{"formula": "deformation-type (intrinsic) stacking fault on (111) in a random fcc Cu0.917Ag0.083 alloy", "case": "no segregation", "xc": "RPBE on r²SCAN geometries", "remark": "the same calculation in r2SCAN missed its lab check", "fault energy [mJ/m²]": 34.2}
{"formula": "Rh", "sg": "Fm-3m", "case": "intrinsic stacking fault on (111), under 2% compressive biaxial strain in the plane", "xc": "r²SCAN", "remark": "not checked against measurements", "fault energy [mJ/m²]": 263}
{"formula": "BAs", "sg": "F-43m", "case": "(110) antiphase boundary, after in-plane translation away from the ideal configuration, under 2% in-plane biaxial compression", "xc": "HSE06 on r²SCAN geometries", "remark": "not checked against measurements", "fault energy [mJ/m²]": 369}
{"formula": "GaSb", "sg": "F-43m", "case": "(110) antiphase boundary, n-type, carrier concentration 10×10²⁰ cm⁻³", "xc": "HSE06 on r²SCAN geometries", "remark": "not checked against measurements; the cell has little or no gap", "fault energy [mJ/m²]": 198}
{"formula": "AlN", "sg": "P63mc", "case": "I2 stacking fault on (0001), under 2% compressive biaxial strain in the plane", "xc": "LDA on r²SCAN geometries", "remark": "not checked against measurements", "fault energy [mJ/m²]": 144}
{"formula": "Cd", "sg": "P63/mmc", "case": "extrinsic-type stacking fault on the (0001) plane", "xc": "r²SCAN", "remark": "not checked against measurements", "fault energy [mJ/m²]": 92.3, "fault energy before relaxation [mJ/m²]": 91.8}
{"formula": "BeO", "sg": "P63mc", "case": "inversion domain boundary of the type IDB* on (10-10)", "xc": "HSE06 on r²SCAN geometries", "remark": "not checked against measurements", "fault energy [mJ/m²]": 196}
{"formula": "RhAl", "sg": "Pm-3m", "case": "(110) antiphase boundary, strain ε_⊥ = −3% (compressive), shift vector 1/2[1-11], after in-plane sliding from the ideal registry, incl. work against constant stress σ_⊥", "xc": "LDA on r²SCAN geometries", "remark": "the same calculation in r2SCAN missed its lab check", "fault energy [mJ/m²]": 932}